Simulation summary

r²SCAN predicts that Ca2GaNbO6 [C2/m] has a strongest infrared line of 264 cm-1, a strongest infrared line's intensity of 1810 km/mol, a total infrared intensity of 11681 km/mol and a highest polar longitudinal frequency of 788 cm-1.

r²SCAN predicts that K2Pt(NO2)3Cl3 [P21/m] has a strongest infrared line of 1569 cm-1, a strongest infrared line's intensity of 1260 km/mol, a total infrared intensity of 5267 km/mol and a highest polar longitudinal frequency of 1595 cm-1.

r²SCAN gives Na2SnTeO6 [P21/c] a strongest infrared line of 688 cm-1, a strongest infrared line's intensity of 1244 km/mol, a total infrared intensity of 6912 km/mol and a highest polar longitudinal frequency of 814 cm-1.

r²SCAN gives CaAg2GeS4 [I222] a strongest infrared line of 217 cm-1, a strongest infrared line's intensity of 422 km/mol, a total infrared intensity of 2338 km/mol and a highest polar longitudinal frequency of 407 cm-1.

r2SCAN+U and PBEsol+U predicts that ZnVSF5 [P-1] has a strongest infrared line of 631 cm-1, a strongest infrared line's intensity of 665 km/mol, a total infrared intensity of 2978 km/mol and a highest polar longitudinal frequency of 694 cm-1.

r2SCAN+U+rVV10 and HSE06 gives CdI2-type titanium(II) chloride a strongest infrared line of 273 cm-1, a strongest infrared line's intensity of 298 km/mol, a total infrared intensity of 356 km/mol and a highest polar longitudinal frequency of 322 cm-1.

r2SCAN and HSE06 predicts that Sr2ZnIrO6 [P-1] has a strongest infrared line of 618 cm-1, a strongest infrared line's intensity of 1678 km/mol, a total infrared intensity of 10154 km/mol and a highest polar longitudinal frequency of 741 cm-1.

r²SCAN gives BaZnPF [P4/nmm] a strongest infrared line of 194 cm-1, a strongest infrared line's intensity of 1049 km/mol, a total infrared intensity of 1741 km/mol and a highest polar longitudinal frequency of 366 cm-1.

r²SCAN gives SrAsF5 [Pbcm] a strongest infrared line of 295 cm-1, a strongest infrared line's intensity of 481 km/mol, a total infrared intensity of 2200 km/mol and a highest polar longitudinal frequency of 614 cm-1.

r²SCAN gives Ba4HfO6 [R-3c] a strongest infrared line of 288 cm-1, a strongest infrared line's intensity of 1861 km/mol, a total infrared intensity of 8800 km/mol and a highest polar longitudinal frequency of 506 cm-1.

r²SCAN predicts that RbAu(SO4)2 [P-1] has a strongest infrared line of 856 cm-1, a strongest infrared line's intensity of 2448 km/mol, a total infrared intensity of 6295 km/mol and a highest polar longitudinal frequency of 1326 cm-1.

r2SCAN+rVV10 and r2SCAN gives BaAu2SiS4 [I222] a strongest infrared line of 478 cm-1, a strongest infrared line's intensity of 712 km/mol, a total infrared intensity of 2099 km/mol and a highest polar longitudinal frequency of 520 cm-1.

r²SCAN gives ramsdellite titanium(IV) oxide [Pnma] a strongest infrared line of 183 cm-1, a strongest infrared line's intensity of 2238 km/mol, a total infrared intensity of 5742 km/mol and a highest polar longitudinal frequency of 862 cm-1.

r2SCAN+rVV10 and r2SCAN predicts that Ca3TeSe2 [P-3m1] has a strongest infrared line of 176 cm-1, a strongest infrared line's intensity of 1153 km/mol, a total infrared intensity of 1742 km/mol and a highest polar longitudinal frequency of 254 cm-1.

r²SCAN gives Cu2ZrSeS2 [C2/m] a strongest infrared line of 274 cm-1, a strongest infrared line's intensity of 370 km/mol, a total infrared intensity of 1454 km/mol and a highest polar longitudinal frequency of 373 cm-1.

r2SCAN+rVV10 and r2SCAN predicts that Cd(H2PO3)2·H2O [P-1] has a strongest infrared line of 2741 cm-1, a strongest infrared line's intensity of 4286 km/mol, a total infrared intensity of 15819 km/mol and a highest polar longitudinal frequency of 3630 cm-1.

r²SCAN predicts that chalcopyrite GaAlN2 has a strongest infrared line of 634 cm-1, a strongest infrared line's intensity of 1025 km/mol, a total infrared intensity of 3809 km/mol and a highest polar longitudinal frequency of 844 cm-1.

r²SCAN gives yttrium dioxycarbonate [Cmcm] a strongest infrared line of 1481 cm-1, a strongest infrared line's intensity of 1867 km/mol, a total infrared intensity of 6971 km/mol and a highest polar longitudinal frequency of 1577 cm-1.

r2SCAN and HSE06 gives LaAlIrO6 [P-31c] a strongest infrared line of 504 cm-1, a strongest infrared line's intensity of 4081 km/mol, a total infrared intensity of 9685 km/mol and a highest polar longitudinal frequency of 752 cm-1.

r²SCAN gives Pr4Si3S12 [R3c] a strongest infrared line of 482 cm-1, a strongest infrared line's intensity of 1292 km/mol, a total infrared intensity of 9754 km/mol and a highest polar longitudinal frequency of 568 cm-1.

r²SCAN predicts that orthorhombic aluminium molybdate has a strongest infrared line of 890 cm-1, a strongest infrared line's intensity of 2074 km/mol, a total infrared intensity of 15193 km/mol and a highest polar longitudinal frequency of 1044 cm-1.

r²SCAN predicts that SrGe(BO3)2 [R-3] has a strongest infrared line of 1245 cm-1, a strongest infrared line's intensity of 5304 km/mol, a total infrared intensity of 8282 km/mol and a highest polar longitudinal frequency of 1405 cm-1.

r2SCAN+rVV10 and r2SCAN gives tin hexaselenohypodiphosphate [Pc] a strongest infrared line of 428 cm-1, a strongest infrared line's intensity of 272 km/mol, a total infrared intensity of 2668 km/mol and a highest polar longitudinal frequency of 470 cm-1.

r2SCAN+U and HSE06 gives MnSO4 [Cmcm] a strongest infrared line of 1010 cm-1, a strongest infrared line's intensity of 1199 km/mol, a total infrared intensity of 4019 km/mol and a highest polar longitudinal frequency of 1257 cm-1.

r2SCAN+rVV10 and r2SCAN gives BaHfSeS2 [P4/mmm] a strongest infrared line of 333 cm-1, a strongest infrared line's intensity of 2260 km/mol, a total infrared intensity of 4901 km/mol and a highest polar longitudinal frequency of 421 cm-1.

r2SCAN+U and HSE06 predicts that Zn2CrV3O8 [R-3] has a strongest infrared line of 476 cm-1, a strongest infrared line's intensity of 2465 km/mol, a total infrared intensity of 9976 km/mol and a highest polar longitudinal frequency of 712 cm-1.

r2SCAN+U and PBEsol+U predicts that CaCoN [P4/mmm] has a strongest infrared line of 775 cm-1, a strongest infrared line's intensity of 1580 km/mol, a total infrared intensity of 2523 km/mol and a highest polar longitudinal frequency of 864 cm-1.

r2SCAN+U and HSE06 predicts that ZnMnSi2O6 [C2/c] has a strongest infrared line of 895 cm-1, a strongest infrared line's intensity of 1409 km/mol, a total infrared intensity of 7037 km/mol and a highest polar longitudinal frequency of 1118 cm-1.

r2SCAN+rVV10 and r2SCAN predicts that MgGa2Se4 [I-4] has a strongest infrared line of 278 cm-1, a strongest infrared line's intensity of 509 km/mol, a total infrared intensity of 1606 km/mol and a highest polar longitudinal frequency of 313 cm-1.

r2SCAN and HSE06 predicts that BaCoN3 [C2/m] has a strongest infrared line of 1805 cm-1, a strongest infrared line's intensity of 8343 km/mol, a total infrared intensity of 9188 km/mol and a highest polar longitudinal frequency of 1932 cm-1.

r²SCAN gives SrMgAsF [P4/nmm] a strongest infrared line of 222 cm-1, a strongest infrared line's intensity of 401 km/mol, a total infrared intensity of 1248 km/mol and a highest polar longitudinal frequency of 351 cm-1.

r²SCAN gives SrZrV2O8 [C2/m] a strongest infrared line of 698 cm-1, a strongest infrared line's intensity of 3803 km/mol, a total infrared intensity of 13969 km/mol and a highest polar longitudinal frequency of 995 cm-1.